hybrid DFT (HSE06) gives LiMg2GeO3N [Pmn21] a V/N of 12 Å³ per atom.
DFT-PBEsol predicts that Ru₂Ta₃ [R3̄m] has a V/N of 16 Å³ per atom.